First-principles data

Within PBEsol, Al2SiSe (space group I-42d) is found to have an E_form of -0.3 eV per atom. Ca2LaTaO6 (space group R-3) was studied in r2SCAN+D3(BJ)-ATM, where its E_form equals -3.4 eV per atom. Within PBEsol, In3Ga2Al2As7 (space group R3m) is found to have an E_form of -0.3 eV per atom. Within HSE06, Hf2TiN2 (space group R3m) (remark: doubtful: it includes the strain energy of another functional's geometry) is found to have an E_form of -1.3 eV per atom. Ga4N2PAs (space group R3m) was studied in LDA (remark: doubtful: it includes the strain energy of another functional's geometry), where its E_form equals -0.3 eV per atom. SnBi3 (space group R-3m) was studied in r2SCAN+rVV10 (remark: doubtful: it includes the strain energy of another functional's geometry), where its E_form equals 0.1 eV per atom. MgScInSi (space group Pmmm) was studied in OFR2, where its E_form equals -0.3 eV per atom. CsTaOBrF3 (space group P1) was studied in rVV10, where its E_form equals -2.9 eV per atom. Within PBEsol, GeSiO4 (space group P2221) is found to have an E_form of -2.2 eV per atom. InGaBSb3 (space group Cm) was studied in r2SCAN-L (remark: doubtful: it includes the strain energy of another functional's geometry), where its E_form equals 0.1 eV per atom. Within TM, Zr2AuCd (space group P4mm) is found to have an E_form of -0.3 eV per atom. Zr3V2Zn (space group P4/mmm) was studied in LDA (remark: not the ground state; doubtful), where its E_form equals 0.0 eV per atom. Ba2SnPbO6 (space group Fm-3m) was studied in LDA, where its E_form equals -2.3 eV per atom. Within PET-OMat-S (machine-learned potential), Ba2NiCd (space group R3m) is found to have an E_form of -0.1 eV per atom. ZrNi2Cd3 (space group P6/mmm) was studied in r2SCAN, where its E_form equals 0.1 eV per atom. Sc4PtAg3 (space group P4/mmm) was studied in HSE06, where its E_form equals -0.6 eV per atom.